Relaxed structures from a DFT study of an N vacancy near the interface of Al2SiO5 on GaN(0001)

They can include metastable forms and reference structures, such as a clean host or a free molecule. Learned potentials proposed many of the starting structures, and made any amorphous part.

A periodic cell (Al30Ga75H4N74O76Si15, charge -2, net moment 1 μB), relaxed in r2SCAN:
274
Lattice="11.4785 0 0 -0.4415 11.47 0 0.5053 -0.5656 23.5528" pbc="T T T"
N 3.557 0.936 0.049
N 0.447 1.662 0.031
N 10.271 7.849 0.047
N 7.218 8.606 0.045
N 0.989 10.135 0.014
N 9.349 10.87 0.043
N 2.677 3.953 0.095
N 8.062 5.55 0.072
Ga 8.441 0.727 0.51
Ga 5.354 1.5 0.523
Ga 10.665 3.009 0.624
Ga 7.562 3.729 0.567
Ga 4.489 4.514 0.599
Ga 1.405 5.295 0.641
Ga 9.866 6.005 0.616
Ga 6.684 6.822 0.637
Ga 3.625 7.538 0.562
Ga 5.831 9.836 0.582
Ga 2.797 10.568 0.615
Ga 2.193 2.191 0.742
Ga 0.572 8.337 0.657
Ga 8.925 9.083 0.724
Ga -0.358 11.374 0.69
N 8.448 0.691 2.475
N 5.36 1.453 2.497
N 10.638 3.02 2.518
N 7.583 3.739 2.522
N 3.61 7.571 2.543
N 5.832 9.887 2.537
N 4.499 4.499 2.554
N 1.424 5.303 2.575
N 9.817 6.046 2.56
N 6.713 6.807 2.583
N 0.555 8.329 2.582
N 8.927 9.086 2.629
N 2.74 10.632 2.566
N -0.381 11.335 2.572
N 2.214 2.191 2.656
Ga 6.696 0.202 3.186
Ga 3.582 0.956 3.244
Ga 8.924 2.473 3.2
Ga 5.825 3.234 3.185
Ga 2.731 3.989 3.228
Ga 11.136 4.756 3.216
Ga 8.046 5.522 3.189
Ga 4.937 6.288 3.189
Ga 1.873 7.063 3.246
Ga 10.266 7.815 3.238
Ga 7.144 8.593 3.217
Ga 4.06 9.359 3.199
Ga 0.973 10.127 3.237
Ga 9.335 10.89 3.228
Ga 0.382 1.678 3.393
N 6.699 0.209 5.144
N 9.026 2.459 5.141
N 5.877 3.241 5.14
N 11.181 4.778 5.143
N 8.064 5.524 5.145
N 4.971 6.326 5.141
N 3.546 1.005 5.2
N 2.831 4.077 5.157
N 1.88 7.094 5.187
N 10.269 7.822 5.183
N 7.145 8.593 5.165
N 4.061 9.39 5.159
N 0.973 10.136 5.179
N 9.309 10.839 5.159
Ga 11.55 0.038 5.741
Ga 11.11 2.809 5.702
Ga 8.509 0.707 5.777
Ga 5.349 1.48 5.785
Ga 7.682 3.709 5.763
Ga 4.562 4.537 5.781
Ga 1.46 5.281 5.787
Ga 9.85 6.006 5.771
Ga 6.73 6.802 5.772
Ga 3.651 7.593 5.798
Ga 0.552 8.365 5.826
Ga 8.922 9.085 5.8
Ga 5.831 9.886 5.791
Ga 2.72 10.671 5.829
Ga 2.137 2.347 5.911
N 8.518 0.677 7.743
N 5.407 1.461 7.739
N 10.741 2.95 7.734
N 7.632 3.728 7.726
N 4.543 4.524 7.742
N 9.859 6.029 7.725
N 6.732 6.797 7.73
N 11.582 -0.115 7.825
N 1.47 5.279 7.753
N 3.666 7.568 7.751
N 0.587 8.354 7.788
N 8.945 9.08 7.762
N 5.843 9.869 7.753
N 2.763 10.619 7.804
N 2.38 2.216 7.931
Ga 6.745 0.201 8.335
Ga 8.989 2.466 8.336
Ga 11.183 4.727 8.327
Ga 8.08 5.526 8.301
Ga 3.678 0.918 8.443
Ga 0.565 1.681 8.388
Ga 5.852 3.246 8.358
Ga 2.793 4.021 8.421
Ga 4.97 6.289 8.401
Ga 1.907 7.058 8.388
Ga 10.295 7.816 8.361
Ga 7.173 8.581 8.362
Ga 4.083 9.334 8.426
Ga 9.378 10.862 8.418
Ga 0.999 10.14 8.47
N 8.095 5.547 10.239
N 6.736 0.226 10.27
N 8.972 2.486 10.328
N 5.838 3.263 10.318
N 11.193 4.751 10.308
N 1.92 7.057 10.335
N 10.329 7.809 10.312
N 7.163 8.568 10.311
N 3.673 0.896 10.43
N 0.526 1.682 10.389
N 2.771 4.02 10.4
N 4.962 6.263 10.368
N 4.094 9.296 10.389
N 9.324 10.847 10.426
N 1.006 10.162 10.518
Ga 7.627 3.786 10.836
Ga 9.857 6.031 10.841
Ga 5.432 1.463 10.944
Ga 2.315 2.202 10.872
Ga 6.74 6.778 10.885
Ga 0.605 8.32 10.948
Ga 5.867 9.887 10.89
Ga 11.507 -0.071 11.046
Ga 8.464 0.716 10.953
Ga 10.723 2.999 10.959
Ga 4.53 4.51 11.049
Ga 1.453 5.301 10.959
Ga 8.93 9.012 11.013
Ga 3.664 7.523 11.117
Ga 2.84 10.581 11.134
H 9.015 8.619 12.493
O 6.01 10.354 12.608
O 7.59 3.838 12.695
O 9.806 5.681 12.704
O 6.842 6.407 12.682
O 8.358 1.097 12.837
O 5.473 1.822 12.811
O 2.252 2.105 12.755
O 0.98 8.171 12.778
O 11.099 0.37 12.921
O 11.106 3.161 12.895
O 4.189 4.168 12.929
O 1.2 5.46 12.873
O 3.589 7.081 12.906
O 3.322 10.396 12.911
Al 7.126 2.274 13.405
Al 0.63 1.783 13.501
Al 11.154 4.835 13.478
Al 8.2 5.435 13.489
Al 3.88 2.248 13.599
Al 2.154 6.679 13.783
Al 9.518 0.198 13.88
O 8.144 10.109 14.006
Si 6.456 10.091 14.093
Si 0.561 8.829 14.195
Al 6.359 7.049 14.281
Si 2.881 10.795 14.386
Si 4.281 4.777 14.454
O 10.503 8.896 14.486
O 1.335 10.22 14.454
O 3.479 0.895 14.645
O 8.137 7.047 14.616
O 5.956 8.659 14.628
Al 8.837 8.648 14.833
O 8.725 4.495 14.886
O 5.558 5.617 14.867
O 7.107 2.41 15.08
O 4.086 3.26 15.143
O 2.948 5.522 15.104
O 1.162 7.551 15.101
O 6.473 -0.276 15.164
O 0.792 1.724 15.181
O 11.186 5.251 15.262
O 9.724 0.754 15.473
O 3.551 10.278 15.857
Si 9.753 4.762 16.022
Al 0.095 6.756 16.434
O 8.62 9.251 16.407
Al 1.051 0.819 16.563
Si 6.658 2.445 16.571
Al 5.608 -0.367 16.652
Al 3.614 2.406 16.741
O 5.291 1.526 16.834
O 10.094 3.364 16.833
O 0.755 10.576 16.881
Al 9.474 1.38 17.011
O 1.763 3.52 16.952
Al 2.775 5.054 16.96
O 9.694 6.113 16.959
O 6.59 3.897 17.217
O 2.676 0.983 17.298
O 1.457 6.185 17.423
O 11.149 8.149 17.406
Al 2.65 10.644 17.401
O 7.752 1.603 17.518
Al 11.704 3.243 17.68
O 3.885 6.612 17.68
O 6.709 6.783 17.715
O 3.992 3.889 17.75
Si 8.137 9.71 17.821
O 6.523 10.141 17.752
O 11.302 1.393 17.872
Si 0.381 9.423 17.977
O 9.352 -0.271 18.23
Al 8.425 6.737 18.224
O 2.017 9.058 18.2
O 4.204 10.821 18.222
Si 5.319 6.902 18.507
Al 2.412 7.326 18.453
Al 5.546 4.083 18.596
O 8.436 8.45 18.806
O 11.297 4.11 19.125
Al 10.736 0.159 19.248
O 4.967 8.313 19.238
Al 5.436 10.067 19.219
O 11.22 10.197 19.203
O 8.81 5.306 19.265
Al 7.519 1.729 19.385
O 9.15 2.54 19.404
O 5.376 5.593 19.537
O 6.174 2.811 19.625
Si 9.748 4.081 19.643
O 7.069 0.078 19.964
O 2.061 6.945 20.05
O 10.67 0.905 20.89
O 5.332 10.018 21.077
O 1.733 -0.377 21.269
O 7.654 1.985 21.32
O 1.406 2.567 21.282
O 10.111 3.798 21.265
O 2.322 4.724 21.311
O 9.371 7.318 21.285
O 6.341 7.499 21.338
O 2.92 9.041 21.33
O 8.014 9.854 21.331
O 4.593 2.613 21.41
O 0.245 6.017 21.437
O 0.228 8.64 21.428
Al 9.422 2.135 21.545
Si 6.223 2.932 21.529
O 6.679 4.476 21.486
Al 5.66 5.878 21.521
Si 2.422 6.351 21.501
O 4.049 6.684 21.491
Si 6.731 10.802 21.487
Al 0.45 4.236 21.574
Al 4.592 8.442 21.559
Al 0.827 0.988 21.744
Al 7.913 8.141 21.709
Al 3.033 3.196 21.809
Si 10.858 7.315 21.848
Si 1.514 9.588 21.802
H 4.004 0.382 22.583
H 8.526 4.994 22.605
H 9.834 10.228 22.578
N 7.15 -0.336 23.251
N 9.44 1.928 23.414
N 6.301 2.691 23.414
N 2.304 6.526 23.359
N 11.685 4.178 23.488
N 5.459 5.717 23.527
N 4.61 8.743 23.502

A periodic cell (Al30Ga75H4N74O76Si15, charge -1), relaxed in r2SCAN:
274
Lattice="11.4785 0 0 -0.4415 11.47 0 0.5053 -0.5656 23.5528" pbc="T T T"
N 0.458 1.621 0.048
N 10.276 7.815 0.048
N 7.219 8.577 0.035
N 9.34 10.837 0.025
N 3.565 0.915 0.057
N 2.686 3.916 0.114
N 8.071 5.523 0.083
Ga 8.446 0.703 0.513
Ga 5.364 1.48 0.522
Ga 3.634 7.514 0.548
Ga 7.576 3.705 0.582
Ga 4.501 4.487 0.6
Ga 1.417 5.264 0.646
Ga 9.875 5.972 0.617
Ga 6.689 6.797 0.63
Ga 0.581 8.298 0.643
Ga 5.837 9.812 0.567
Ga 2.808 10.54 0.595
Ga -0.356 11.314 0.642
Ga 10.7 2.953 0.692
Ga 8.924 9.048 0.707
Ga 2.198 2.155 0.755
N 8.456 0.677 2.483
N 5.365 1.439 2.502
N 7.612 3.713 2.543
N 3.62 7.553 2.537
N 5.841 9.873 2.528
N 11.088 11.232 2.514
N 10.726 2.92 2.635
N 4.506 4.475 2.563
N 1.434 5.275 2.586
N 9.831 6.002 2.567
N 6.717 6.783 2.582
N 0.562 8.282 2.568
N 8.922 9.046 2.616
N 2.75 10.612 2.551
N 2.21 2.156 2.684
Ga 6.699 0.187 3.181
Ga 3.596 0.93 3.245
Ga 8.949 2.448 3.221
Ga 5.839 3.217 3.188
Ga 2.739 3.968 3.224
Ga 11.156 4.73 3.23
Ga 8.051 5.508 3.194
Ga 4.941 6.272 3.184
Ga 1.888 7.04 3.238
Ga 10.271 7.788 3.223
Ga 7.14 8.571 3.207
Ga 4.071 9.342 3.184
Ga 0.995 10.069 3.199
Ga 9.32 10.848 3.191
Ga 0.449 1.489 3.393
N 6.7 0.227 5.14
N 5.881 3.247 5.144
N 4.966 6.326 5.139
N 4.072 9.398 5.146
N 0.997 10.11 5.145
N 9.306 10.865 5.131
N 3.526 1.021 5.203
N 9.07 2.483 5.174
N 2.807 4.08 5.161
N 11.175 4.833 5.16
N 8.061 5.535 5.15
N 1.888 7.104 5.18
N 10.267 7.843 5.169
N 7.147 8.603 5.157
Ga 11.573 0.022 5.556
Ga 8.502 0.724 5.778
Ga 5.34 1.492 5.788
Ga 7.678 3.728 5.776
Ga 4.557 4.542 5.783
Ga 1.465 5.321 5.8
Ga 9.83 6.052 5.779
Ga 6.723 6.814 5.774
Ga 3.657 7.607 5.794
Ga 0.553 8.366 5.817
Ga 8.921 9.105 5.786
Ga 5.836 9.899 5.786
Ga 2.731 10.673 5.81
Ga 2.112 2.39 5.896
Ga 11.001 2.999 5.852
N 11.589 -0.016 7.663
N 8.505 0.721 7.733
N 5.395 1.49 7.738
N 7.616 3.761 7.732
N 4.527 4.55 7.741
N 9.845 6.069 7.727
N 6.724 6.829 7.729
N 3.661 7.597 7.745
N 8.944 9.125 7.742
N 5.838 9.898 7.745
N 10.706 3.023 7.807
N 1.455 5.317 7.758
N 0.574 8.394 7.774
N 2.76 10.65 7.78
N 2.347 2.253 7.881
Ga 6.734 0.225 8.337
Ga 8.068 5.56 8.313
Ga 3.658 0.953 8.42
Ga 0.545 1.733 8.396
Ga 8.952 2.503 8.37
Ga 5.837 3.276 8.363
Ga 2.778 4.056 8.422
Ga 11.171 4.802 8.376
Ga 4.962 6.319 8.405
Ga 1.902 7.102 8.39
Ga 10.284 7.856 8.356
Ga 7.171 8.616 8.36
Ga 4.077 9.364 8.42
Ga 0.98 10.2 8.406
Ga 9.391 10.919 8.356
N 8.086 5.577 10.245
N 6.728 0.253 10.268
N 8.957 2.519 10.344
N 5.825 3.293 10.317
N 11.184 4.795 10.334
N 1.91 7.095 10.329
N 10.316 7.842 10.296
N 7.161 8.602 10.307
N 3.657 0.937 10.402
N 0.516 1.718 10.375
N 2.758 4.05 10.394
N 4.952 6.296 10.37
N 4.083 9.33 10.379
N 9.334 10.897 10.36
N 0.984 10.209 10.455
Ga 8.462 0.74 10.946
Ga 5.419 1.491 10.937
Ga 2.304 2.236 10.88
Ga 7.61 3.82 10.852
Ga 9.842 6.075 10.86
Ga 6.732 6.812 10.89
Ga 0.589 8.366 10.927
Ga 5.856 9.915 10.895
Ga 11.497 -0.036 11.039
Ga 10.712 3.034 10.969
Ga 1.449 5.343 10.972
Ga 8.933 9.066 10.982
Ga 4.519 4.541 11.055
Ga 3.651 7.56 11.119
Ga 2.82 10.618 11.105
H 9.074 8.759 12.473
O 5.999 10.361 12.615
O 7.578 3.852 12.705
O 9.796 5.705 12.713
O 6.841 6.428 12.681
O 0.94 8.225 12.745
O 8.354 1.098 12.831
O 5.464 1.834 12.803
O 2.243 2.116 12.754
O 11.088 0.386 12.906
O 11.107 3.181 12.892
O 4.181 4.184 12.928
O 1.197 5.486 12.879
O 3.575 7.113 12.903
O 3.29 10.44 12.883
Al 7.121 2.279 13.406
Al 0.62 1.796 13.506
Al 11.148 4.857 13.484
Al 8.192 5.449 13.504
Al 3.874 2.253 13.602
Al 2.173 6.672 13.809
Al 9.508 0.197 13.885
O 8.133 10.108 14.02
Si 6.446 10.094 14.101
Si 0.547 8.843 14.182
Al 6.353 7.061 14.285
Si 2.867 10.808 14.376
Si 4.293 4.774 14.461
O 10.494 8.899 14.506
O 1.323 10.232 14.45
O 3.47 0.905 14.647
O 8.129 7.057 14.621
O 5.937 8.665 14.635
O 8.734 4.496 14.884
O 5.571 5.615 14.861
Al 8.832 8.653 14.86
O 7.102 2.409 15.08
O 4.093 3.261 15.143
O 2.963 5.526 15.11
O 1.159 7.559 15.079
O 6.469 -0.271 15.171
O 0.785 1.722 15.184
O 11.187 5.258 15.266
O 9.725 0.753 15.476
O 3.542 10.28 15.842
Si 9.755 4.76 16.028
Al 0.098 6.758 16.429
O 8.619 9.252 16.431
Al 1.042 0.801 16.558
Si 6.654 2.433 16.573
Al 5.6 -0.371 16.655
Al 3.603 2.4 16.743
O 5.284 1.519 16.838
O 10.103 3.36 16.831
O 1.775 3.514 16.946
O 0.75 10.559 16.88
Al 9.476 1.384 17.016
Al 2.784 5.049 16.972
O 9.688 6.107 16.966
O 6.592 3.884 17.226
O 2.667 0.971 17.294
O 1.462 6.184 17.414
O 11.146 8.138 17.413
Al 2.642 10.631 17.392
O 7.749 1.588 17.516
Al 11.715 3.232 17.675
O 3.887 6.598 17.695
O 6.711 6.77 17.739
O 3.995 3.875 17.76
Si 8.133 9.702 17.846
O 6.518 10.126 17.77
O 11.303 1.382 17.87
Si 0.377 9.413 17.983
Al 8.43 6.721 18.241
O 2.013 9.047 18.208
O 4.195 10.802 18.218
O 9.344 -0.277 18.252
Si 5.319 6.883 18.526
Al 2.41 7.316 18.461
Al 5.551 4.061 18.605
O 8.434 8.436 18.827
O 11.314 4.086 19.131
Al 5.423 10.053 19.222
O 11.22 10.193 19.209
Al 10.735 0.156 19.252
O 8.827 5.286 19.277
O 4.955 8.291 19.267
Al 7.541 1.713 19.385
O 9.168 2.519 19.384
O 6.197 2.797 19.644
Si 9.764 4.056 19.645
O 5.377 5.568 19.552
O 7.069 0.075 19.978
O 2.06 6.902 20.053
O 10.676 0.886 20.909
O 5.337 10.002 21.081
O 1.736 -0.409 21.279
O 7.687 1.975 21.336
O 1.421 2.533 21.303
O 10.127 3.765 21.273
O 2.332 4.686 21.329
O 9.378 7.287 21.287
O 6.346 7.472 21.332
O 2.931 9.014 21.307
O 8.018 9.833 21.333
O 4.616 2.594 21.428
O 0.239 8.597 21.419
Si 6.248 2.915 21.528
O 6.702 4.459 21.501
Al 5.667 5.849 21.515
O 0.254 5.971 21.461
Si 2.43 6.313 21.502
O 4.053 6.654 21.497
Al 4.603 8.412 21.528
Si 6.737 10.784 21.485
Al 9.446 2.112 21.583
Al 0.461 4.192 21.594
Al 7.918 8.116 21.692
Al 0.834 0.958 21.754
Al 3.05 3.162 21.822
Si 10.866 7.277 21.845
Si 1.524 9.549 21.784
H 4.009 0.375 22.59
H 8.53 4.961 22.616
H 9.793 10.197 22.56
N 7.159 -0.356 23.255
N 6.32 2.669 23.427
N 2.313 6.487 23.364
N 9.47 1.909 23.46
N 11.69 4.125 23.527
N 5.464 5.688 23.53
N 4.618 8.717 23.487
N 1.511 9.524 23.55

A periodic cell (Al30Ga75H4N74O76Si15, net moment 1 μB), relaxed in r2SCAN:
274
Lattice="11.4785 0 0 -0.4415 11.47 0 0.5053 -0.5656 23.5528" pbc="T T T"
N 7.226 8.594 0.038
N 0.997 10.116 0.024
N 3.568 0.924 0.055
N 0.458 1.644 0.059
N 2.687 3.937 0.109
N 8.07 5.541 0.08
N 10.278 7.833 0.057
N 9.359 10.857 0.056
Ga 8.447 0.717 0.5
Ga 5.37 1.49 0.51
Ga 3.635 7.527 0.539
Ga 7.57 3.722 0.561
Ga 4.502 4.504 0.591
Ga 1.416 5.285 0.636
Ga 9.873 5.991 0.61
Ga 6.689 6.814 0.624
Ga 0.581 8.316 0.649
Ga 5.84 9.825 0.561
Ga 2.813 10.548 0.591
Ga 2.211 2.176 0.731
Ga 10.688 2.981 0.663
Ga 8.927 9.065 0.712
Ga -0.346 11.35 0.681
N 8.459 0.685 2.481
N 5.373 1.446 2.494
N 7.603 3.728 2.529
N 3.618 7.56 2.535
N 5.842 9.879 2.528
N 10.704 2.953 2.619
N 4.505 4.488 2.56
N 1.431 5.29 2.584
N 9.828 6.022 2.568
N 6.719 6.798 2.58
N 0.561 8.312 2.58
N 8.934 9.074 2.627
N 2.753 10.619 2.555
N -0.372 11.311 2.585
N 2.233 2.175 2.672
Ga 6.7 0.188 3.171
Ga 3.617 0.929 3.221
Ga 8.921 2.459 3.191
Ga 5.834 3.226 3.173
Ga 2.743 3.991 3.208
Ga 11.151 4.755 3.214
Ga 8.047 5.519 3.184
Ga 4.943 6.283 3.175
Ga 1.887 7.057 3.233
Ga 10.272 7.803 3.224
Ga 7.146 8.583 3.203
Ga 4.076 9.343 3.178
Ga 1.002 10.094 3.214
Ga 9.325 10.872 3.204
Ga 0.47 1.6 3.326
N 6.705 0.208 5.134
N 9.011 2.469 5.149
N 5.864 3.24 5.133
N 8.059 5.529 5.143
N 4.958 6.312 5.134
N 4.07 9.38 5.143
N 9.332 10.88 5.148
N 3.566 0.986 5.183
N 2.779 4.043 5.157
N 11.171 4.779 5.155
N 1.878 7.092 5.179
N 10.272 7.832 5.172
N 7.153 8.601 5.155
N 0.99 10.137 5.163
Ga 11.561 -0.033 5.702
Ga 8.485 0.706 5.785
Ga 5.367 1.479 5.786
Ga 10.843 2.967 5.798
Ga 7.644 3.736 5.771
Ga 4.544 4.532 5.779
Ga 1.453 5.303 5.799
Ga 9.828 6.038 5.776
Ga 6.719 6.809 5.77
Ga 3.653 7.591 5.796
Ga 0.554 8.36 5.822
Ga 8.924 9.096 5.79
Ga 5.832 9.883 5.788
Ga 2.747 10.65 5.82
Ga 2.232 2.311 5.863
N 11.582 -0.049 7.713
N 8.502 0.704 7.734
N 5.391 1.477 7.732
N 7.615 3.745 7.723
N 4.52 4.532 7.732
N 1.451 5.298 7.748
N 9.844 6.049 7.719
N 6.718 6.813 7.722
N 3.656 7.581 7.742
N 8.942 9.109 7.743
N 5.835 9.883 7.742
N 2.331 2.23 7.834
N 10.714 2.989 7.75
N 0.574 8.379 7.774
N 2.757 10.634 7.783
Ga 6.726 0.21 8.342
Ga 8.064 5.547 8.31
Ga 3.657 0.935 8.422
Ga 0.541 1.714 8.403
Ga 8.949 2.485 8.367
Ga 5.834 3.263 8.366
Ga 2.772 4.037 8.413
Ga 11.169 4.777 8.362
Ga 4.957 6.302 8.405
Ga 1.899 7.083 8.392
Ga 10.282 7.837 8.359
Ga 7.166 8.598 8.362
Ga 4.078 9.345 8.426
Ga 0.99 10.169 8.439
Ga 9.37 10.893 8.388
N 8.083 5.562 10.238
N 6.723 0.24 10.267
N 8.96 2.505 10.332
N 5.823 3.279 10.314
N 11.179 4.77 10.314
N 1.905 7.074 10.326
N 10.314 7.824 10.295
N 7.156 8.586 10.304
N 3.651 0.926 10.393
N 0.514 1.704 10.365
N 2.753 4.028 10.379
N 4.948 6.278 10.365
N 4.08 9.314 10.38
N 9.327 10.878 10.374
N 0.983 10.19 10.465
Ga 5.416 1.478 10.941
Ga 2.3 2.221 10.888
Ga 7.608 3.806 10.851
Ga 9.84 6.054 10.856
Ga 6.728 6.795 10.891
Ga 0.586 8.344 10.936
Ga 5.854 9.899 10.899
Ga 11.495 -0.051 11.047
Ga 8.454 0.727 10.952
Ga 10.709 3.019 10.978
Ga 1.442 5.322 10.969
Ga 8.927 9.042 10.992
Ga 4.515 4.526 11.056
Ga 3.647 7.541 11.119
Ga 2.82 10.603 11.113
H 9.064 8.723 12.478
O 6.007 10.362 12.611
O 7.58 3.839 12.701
O 9.797 5.688 12.704
O 6.841 6.414 12.678
O 0.948 8.208 12.748
O 8.356 1.091 12.828
O 5.463 1.825 12.801
O 2.24 2.102 12.752
O 11.091 0.378 12.902
O 11.107 3.168 12.887
O 4.172 4.172 12.924
O 1.19 5.47 12.871
O 3.571 7.092 12.898
O 3.297 10.43 12.884
Al 7.121 2.269 13.409
Al 0.62 1.786 13.514
Al 11.143 4.844 13.492
Al 8.194 5.439 13.505
Al 3.873 2.244 13.605
Al 2.166 6.66 13.805
Al 9.508 0.185 13.884
O 8.137 10.097 14.017
Si 6.449 10.087 14.098
Si 0.549 8.833 14.183
Al 6.353 7.051 14.283
O 1.327 10.221 14.447
Si 2.87 10.798 14.379
Si 4.288 4.767 14.458
O 10.493 8.891 14.494
O 3.468 0.896 14.644
O 8.129 7.045 14.617
O 5.937 8.657 14.624
O 8.753 4.485 14.878
O 5.569 5.605 14.855
Al 8.833 8.641 14.859
O 7.112 2.407 15.082
O 4.093 3.253 15.142
O 2.958 5.517 15.108
O 1.159 7.551 15.079
O 6.474 -0.274 15.165
O 0.787 1.729 15.189
O 11.192 5.254 15.27
O 9.729 0.753 15.467
O 3.548 10.277 15.843
Si 9.76 4.759 16.033
Al 0.098 6.761 16.432
O 8.618 9.238 16.43
Al 1.057 0.822 16.571
Si 6.67 2.44 16.576
Al 5.607 -0.372 16.652
O 5.302 1.523 16.841
Al 3.624 2.402 16.751
O 10.103 3.368 16.853
O 0.756 10.577 16.882
Al 9.488 1.372 17.011
O 1.769 3.518 16.967
Al 2.779 5.05 16.973
O 9.689 6.114 16.962
O 6.604 3.893 17.225
O 2.683 0.98 17.299
O 1.461 6.188 17.419
O 11.15 8.15 17.405
Al 2.649 10.637 17.392
O 7.769 1.605 17.525
Al 11.712 3.244 17.701
O 3.888 6.61 17.696
O 6.707 6.784 17.737
O 4.005 3.886 17.754
Si 8.137 9.704 17.842
O 6.523 10.131 17.764
O 11.304 1.39 17.881
Si 0.383 9.424 17.978
O 9.356 -0.277 18.241
Al 8.428 6.734 18.235
O 2.018 9.056 18.202
O 4.202 10.808 18.216
Si 5.317 6.897 18.527
Al 2.409 7.326 18.455
Al 5.558 4.077 18.6
O 8.435 8.445 18.834
O 11.313 4.097 19.163
Al 5.432 10.064 19.22
O 11.232 10.195 19.215
Al 10.742 0.152 19.255
O 8.821 5.304 19.278
O 4.958 8.302 19.28
Al 7.536 1.72 19.385
O 9.159 2.535 19.44
O 6.194 2.809 19.643
O 5.38 5.581 19.553
Si 9.755 4.08 19.663
O 7.08 0.076 19.967
O 2.062 6.933 20.053
O 10.676 0.893 20.909
O 5.341 10.018 21.084
O 1.74 -0.387 21.297
O 7.665 1.964 21.347
O 1.414 2.551 21.311
O 10.117 3.798 21.293
O 2.329 4.706 21.325
O 9.382 7.294 21.295
O 6.349 7.484 21.34
O 2.926 9.028 21.34
O 8.029 9.85 21.344
O 4.608 2.599 21.427
O 0.233 8.626 21.44
Si 6.24 2.922 21.52
O 6.697 4.466 21.504
Al 5.667 5.861 21.506
O 0.269 6 21.47
Si 2.423 6.335 21.498
O 4.051 6.667 21.503
Al 4.605 8.425 21.52
Si 6.744 10.798 21.481
Al 9.433 2.131 21.55
Al 0.458 4.213 21.578
Al 7.923 8.13 21.689
Al 0.827 0.975 21.757
Al 3.046 3.181 21.811
Si 1.52 9.573 21.802
Si 10.868 7.298 21.852
H 4.013 0.378 22.587
H 8.535 4.983 22.613
H 9.845 10.216 22.59
N 7.164 -0.347 23.257
N 9.465 1.923 23.444
N 6.313 2.682 23.428
N 2.312 6.507 23.369
N 11.69 4.149 23.523
N 5.467 5.703 23.531
N 4.622 8.73 23.49
